DFT results

compound  symmetry  method  remark  formation energy [eV/atom]
InFe<sub>8</sub>  I4/mmm, #139  LDA  doubtful: it includes the strain energy of another functional's geometry  0.20